DFT results

## amorphous Zr65Nb19Ta16
DFT (r2SCAN) results
remark: a learned potential made the glass; the density missed its lab check
Young's modulus: 58.465 GPa

## a-FeBC (atomic ratio Fe:B:C = 78:16:6)
DFT (r2SCAN) results
remark: a learned potential made the glass
Young's modulus: 163.340 GPa

## a-CoHf (atomic ratio Co:Hf = 85:15)
DFT (r2SCAN) results
remark: a learned potential made the glass; the density missed its lab check
Young's modulus: 145.418 GPa
mean coordination by solid-angle shells: 12.490
mean bond length by solid-angle shells: 2.597 Å

## a-FeSiBP (atomic ratio Fe:Si:B:P = 80:7:8:5)
DFT (r2SCAN) results
remark: a learned potential made the glass
Young's modulus: 123.880 GPa

## non-crystalline NiAlBN (atomic ratio Ni:Al:B:N = 55:14:11:20)
DFT (r2SCAN) results
remark: a learned potential made the glass
Young's modulus: 123.786 GPa
average number of nearest neighbors per atom: 9.883
avg. bond length: 2.400 Å

## a-ZrIrNiHf (atomic ratio Zr:Ir:Ni:Hf = 62:14:14:10)
DFT (r2SCAN) results
remark: a learned potential made the glass
Young's modulus: 72.891 GPa

## amorphous W71Ni22Pt7
DFT (r2SCAN) results
remark: a learned potential made the glass
Young's modulus: 171.100 GPa

## Fe6GaB2 (Immm)
DFT (r2SCAN) results
Young's modulus: 215 GPa
A_U: 1.1

## a-NiHfSi (atomic ratio Ni:Hf:Si = 66:28:6)
DFT (r2SCAN) results
remark: a learned potential made the glass; the density missed its lab check
Young's modulus: 114.997 GPa
mean coordination by solid-angle shells: 11.880
mean bond length by solid-angle shells: 2.645 Å

## a-FeTaB (atomic ratio Fe:Ta:B = 71:12:17)
DFT (r2SCAN) results
remark: a learned potential made the glass; the density missed its lab check
Young's modulus: 145.560 GPa
mean coordination by solid-angle shells: 12.140
mean bond length by solid-angle shells: 2.534 Å

## a-FeNiB (atomic ratio Fe:Ni:B = 65:11:24)
DFT (r2SCAN) results
remark: a learned potential made the glass
Young's modulus: 157.809 GPa

## Al2Co21B6 (Fm-3m)
DFT (r2SCAN) results
Young's modulus: 242 GPa
A_U: 0.44

## a-ZrPtSiP (atomic ratio Zr:Pt:Si:P = 68:5:8:19)
DFT (r2SCAN) results
remark: a learned potential made the glass; the density missed its lab check
Young's modulus: 101.457 GPa
mean coordination by solid-angle shells: 11.763
mean bond length by solid-angle shells: 3.053 Å

## a-WNiMo (atomic ratio W:Ni:Mo = 60:23:17)
DFT (r2SCAN) results
remark: a learned potential made the glass
Young's modulus: 172.202 GPa

## a-CoB (atomic ratio Co:B = 87:13)
DFT (r2SCAN) results
remark: a learned potential made the glass
Young's modulus: 141.812 GPa

## a-CuZrSi (atomic ratio Cu:Zr:Si = 39:33:28)
DFT (r2SCAN) results
remark: a learned potential made the glass; the density missed its lab check
Young's modulus: 119.290 GPa
mean coordination by solid-angle shells: 11.600
mean bond length by solid-angle shells: 2.798 Å

## a-WB (atomic ratio W:B = 72:28)
DFT (r2SCAN) results
remark: a learned potential made the glass
Young's modulus: 239.092 GPa

## a-FeCoBC (atomic ratio Fe:Co:B:C = 44:30:21:5)
DFT (r2SCAN) results
remark: a learned potential made the glass
Young's modulus: 162.857 GPa

## amorphous Zr72Ni22Mo6
DFT (r2SCAN) results
remark: a learned potential made the glass
Young's modulus: 58.733 GPa

## a-FeTiSiB (atomic ratio Fe:Ti:Si:B = 57:16:11:16)
DFT (r2SCAN) results
remark: a learned potential made the glass; the density missed its lab check
Young's modulus: 159.451 GPa
mean coordination by solid-angle shells: 12.170
mean bond length by solid-angle shells: 2.535 Å

## a-Fe3P
DFT (r2SCAN) results
remark: a learned potential made the glass
Young's modulus: 129.356 GPa

## a-CoB (atomic ratio Co:B = 72:28)
DFT (r2SCAN) results
remark: a learned potential made the glass
Young's modulus: 179.041 GPa

## a-Fe9Ta
DFT (r2SCAN) results
remark: a learned potential made the glass
Young's modulus: 119.493 GPa

## a-ZrNb (atomic ratio Zr:Nb = 79:21)
DFT (r2SCAN) results
remark: a learned potential made the glass
Young's modulus: 52.862 GPa

## a-FeCoB (atomic ratio Fe:Co:B = 47:33:20)
DFT (r2SCAN) results
remark: a learned potential made the glass
Young's modulus: 144.693 GPa

## a-FeZrB (atomic ratio Fe:Zr:B = 76:10:14)
DFT (r2SCAN) results
remark: a learned potential made the glass; the density missed its lab check
Young's modulus: 132.244 GPa
mean coordination by solid-angle shells: 12.270
mean bond length by solid-angle shells: 2.572 Å

## amorphous Mo42Cu24Ta21Al13
DFT (r2SCAN) results
remark: a learned potential made the glass
Young's modulus: 125.123 GPa

## amorphous Ni67Mo19Cu14
DFT (r2SCAN) results
remark: a learned potential made the glass; the density missed its lab check
Young's modulus: 125.335 GPa
mean coordination by solid-angle shells: 12.275
mean bond length by solid-angle shells: 2.539 Å

## a-WY (atomic ratio W:Y = 59:41)
DFT (r2SCAN) results
remark: a learned potential made the glass
Young's modulus: 71.024 GPa

## amorphous Ti58Ni42
DFT (r2SCAN) results
remark: a learned potential made the glass
Young's modulus: 99.685 GPa

## a-ZrAuB (atomic ratio Zr:Au:B = 63:15:22)
DFT (r2SCAN) results
remark: a learned potential made the glass; the density missed its lab check
Young's modulus: 78.579 GPa
mean coordination by solid-angle shells: 11.610
mean bond length by solid-angle shells: 2.969 Å

## a-CuMo (atomic ratio Cu:Mo = 58:42)
DFT (r2SCAN) results
remark: a learned potential made the glass
Young's modulus: 107.734 GPa